{"compound": "YRh2NiB", "space_group": "No. 123", "system": "uniaxially strained by -1% along [100]", "method": "LAK", "density of states within about 0.2 eV of the Fermi level [states/eV per atom]": 0.063}
{"compound": "HfPd5", "space_group": "No. 65", "system": "at the lattice parameters of TiPd5", "method": "DFT-r2SCAN", "mean distance to the nearest neighbour [Å]": 2.732, "mean distance from the Hf site to its 12 nearest neighbours [Å]": 2.753}
{"compound": "VAu5", "space_group": "No. 10", "system": "+1.5% biaxial (001) strain at constant perpendicular cell length", "method": "optB88-vdW", "net magnetic moment [μB per atom]": 0.00}
{"compound": "Zr2Ti3MoC6", "space_group": "No. 123", "method": "DFT-HSE06", "formation energy [eV per atom]": -0.75}
{"compound": "FrRb2TaO4", "space_group": "No. 121", "system": "+2% biaxial (001) strain at constant perpendicular cell length", "method": "HSE06+BSE", "binding energy of the lowest direct exciton [eV]": 0.771, "refractive index at 589 nm with excitons": 1.770}
{"compound": "GeSiC", "space_group": "No. 44", "system": "uniaxially strained by -1.5% along [100]", "method": "GFN1-xTB (tight binding)", "volume [Å³ per atom]": 15.3}
{"compound": "Sn11C", "space_group": "P3m1", "method": "optB88-vdW", "density of states within about 0.4 eV of the Fermi level [states/eV per atom]": 0.249}
{"compound": "NbAu5", "space_group": "P2/m", "method": "DFT (LDA)", "density of states within about 0.4 eV of the Fermi level [states/eV per atom]": 0.771}
{"compound": "BeZnSn2As4", "space_group": "No. 82", "method": "DFT-PBEsol", "remark": "without LO-TO splitting", "highest zone-center phonon frequency [cm⁻¹]": 513}
{"compound": "SnSc4Se7", "space_group": "P-3m1", "method": "HISS", "theoretical band gap [eV]": 1.40}
{"compound": "LiScAlBiO6", "space_group": "No. 146", "method": "AM05", "volume [Å³ per atom]": 11.2}
{"compound": "CaFeMnGe2", "space_group": "I-4m2", "method": "DFT-r2SCAN", "formation energy [eV per atom]": -0.36}
{"compound": "BaZrP2O8", "space_group": "No. 164", "method": "DFT-r2SCAN", "lowest optical phonon at the zone centre (negative if imaginary) [cm⁻¹]": -60.47}
{"compound": "PNSe", "space_group": "I212121", "method": "TASK", "remark": "doubtful", "mean electron effective mass [electron masses]": 0.78}
{"compound": "Ru2ZrGe", "space_group": "No. 123", "method": "rev-vdW-DF2", "volume [Å³ per atom]": 15.4}
{"compound": "LiCuC2", "space_group": "No. 123", "method": "SevenNet-l3i5 (machine-learned potential)", "remark": "without LO-TO splitting", "highest zone-center phonon frequency [cm⁻¹]": 1913}